GGA-PBEsol predicts that B1 cesium chloride has a shear modulus (Hill average) of 6.65 GPa, a Young's modulus (Hill average) of 17.36 GPa, an elastic constant C11 of 34.08 GPa, an elastic constant C12 of 5.20 GPa and an elastic constant C44 of 3.72 GPa. In the lab, CsCl (Pm-3m) shows a shear modulus of 10.1 GPa. In the lab, CsCl (cubic, Pm-3m) shows a Young's modulus of 25 GPa (polycrystal, 293 K).

PET-OMAD-S (machine-learned potential) gives Ni2Ga3 (space group P-3m1) a shear modulus (Hill average) of 62.68 GPa, a Young's modulus (Hill average) of 161.8 GPa, an elastic constant C11 of 204.8 GPa, an elastic constant C12 of 91.15 GPa, an elastic constant C13 of 75.12 GPa and an elastic constant C33 of 268.6 GPa.

PET-OMAD-S (machine-learned potential) predicts that O3-RhNaO2 has a shear modulus (Hill average) of 67.48 GPa, a Young's modulus (Hill average) of 171.4 GPa, an elastic constant C11 of 270.6 GPa, an elastic constant C12 of 98.14 GPa, an elastic constant C13 of 70.76 GPa and an elastic constant C33 of 152.0 GPa.

GGA-PBEsol gives Rb4BrF3 (space group Pm-3m) a shear modulus (Hill average) of 10.56 GPa, a Young's modulus (Hill average) of 26.94 GPa, a highest zone-centre vibration of the computed cell of 186.8 cm⁻¹, a Poisson's ratio (Hill average) of 0.276, a longitudinal speed of sound in a polycrystal of 3.127 km/s and a transverse speed of sound in a polycrystal of 1.740 km/s.

PET-MAD-S 1.6 (machine-learned potential) gives TaV2N3 (space group P-6m2) a shear modulus (Hill average) of 251.6 GPa, a Young's modulus (Hill average) of 586.2 GPa, an elastic constant C11 of 608.3 GPa, an elastic constant C12 of 136.7 GPa, an elastic constant C13 of 87.88 GPa and an elastic constant C33 of 793.2 GPa.

PET-MAD-S 1.6 (machine-learned potential) predicts that PtCuAl2 (space group P3m1) has a shear modulus (Hill average) of 49.06 GPa, a Young's modulus (Hill average) of 130.0 GPa, an elastic constant C11 of 166.2 GPa, an elastic constant C12 of 85.48 GPa, an elastic constant C13 of 93.24 GPa and an elastic constant C33 of 264.9 GPa.

PET-OMAD-S (machine-learned potential) gives W3ZrN4 (space group Pm-3m) a shear modulus (Hill average) of 114.6 GPa, a Young's modulus (Hill average) of 311.7 GPa, an elastic constant C11 of 648.6 GPa, an elastic constant C12 of 234.4 GPa, an elastic constant C44 of 75.36 GPa and a Poisson's ratio (Hill average) of 0.360.

PET-OMat-S (machine-learned potential) gives TaSi2C3 (space group P3m1) a shear modulus (Hill average) of 107.8 GPa, a Young's modulus (Hill average) of 273.5 GPa, an elastic constant C11 of 385.1 GPa, an elastic constant C12 of 100.1 GPa, an elastic constant C13 of 96.02 GPa and an elastic constant C33 of 420.7 GPa.

PET-OMAD-S (machine-learned potential) gives KInTe2 (space group I4/mcm) a shear modulus (Hill average) of 10.70 GPa, a Young's modulus (Hill average) of 26.77 GPa, an elastic constant C11 of 29.70 GPa, an elastic constant C12 of 10.89 GPa, an elastic constant C13 of 8.43 GPa and an elastic constant C33 of 49.43 GPa.

GGA-PBE gives rock-salt cesium iodide a shear modulus (Hill average) of 4.02 GPa, a Young's modulus (Hill average) of 10.40 GPa, an elastic constant C11 of 19.36 GPa, an elastic constant C12 of 2.79 GPa and an elastic constant C44 of 2.37 GPa. When CsI (Pm-3m) is measured, the shear modulus is 7.4 GPa (298 K, Hill average of single-crystal elastic constants, ultrasonic) and the Young's modulus is 18 GPa.

GGA-PBEsol predicts that AlGa2P2Sb (space group Cm) has a shear modulus (Hill average) of 42.06 GPa, a Young's modulus (Hill average) of 105.7 GPa, a Poisson's ratio (Hill average) of 0.256, a Vickers hardness (empirical estimate) of 6.352 GPa and a longitudinal speed of sound in a polycrystal of 5.486 km/s.

GGA-PBEsol gives Al3NAs2 (space group I-4m2) a shear modulus (Hill average) of 46.53 GPa, a Young's modulus (Hill average) of 120.0 GPa, an elastic constant C11 of 179.3 GPa, an elastic constant C12 of 56.29 GPa and an elastic constant C13 of 72.80 GPa.